Hf3S2SeTe3 [Cm, No. 8]
functional: r2SCAN+D3(BJ)
formation energy from the elements: -1.4 eV/atom

Pd20Te7 [R-3, No. 148], manganese-for-palladium substitution (site 3 of 4), 1 out of 20
functional: HSE03
density of states N(E) averaged over approximately E_F ± 0.4 eV: 0.358 states/eV per atom
spin polarisation near the Fermi level: -1.59 %
net spin magnetisation per cell: 4.676 Bohr magnetons
largest single-site spin moment (m_max): 4.533 Bohr magnetons

H6KRuY [F-43m, No. 216], barium-for-potassium substitution, 1 out of 8
functional: MS-B86bl
remark: doubtful: the moment doesn't fit the electron count, so bands are partly filled on this k-mesh
computed largest energy gap near the Fermi level: 2.547 eV
computed HOMO-LUMO energy gap ΔE_HL: 0.000 eV

Bi2SSb2Te5 [P2/m, No. 10]
functional: rVV10
lowest optical phonon frequency at Γ (imaginary shown as negative): 25.95 cm^-1

γ-MnSe (10-10), 3.6-Å-thick slab
functional: r2SCAN+SOC
remark: not the ground state
ionisation energy: 4.7 eV

Ga2Ru2Sc (100) [P4/mbm, No. 127], 14.1-Å-thick slab
functional: r2SCAN
E_vac − E_F: 4.5 eV

PtRh3 (0001) [P6_3/mmc, No. 194], 4.4-Å-thick slab
functional: HSE06
computed VBM–CBM gap: 0.0 eV

CaCu2O3 [Pmmn, No. 59], gold-for-copper substitution, 1 out of 16
functional: HSE06
remark: doubtful: the cells may differ in a second way, such as a distortion that only some of them made, so their differences needn't come from the stated change
ΔE_sub: 0.4 eV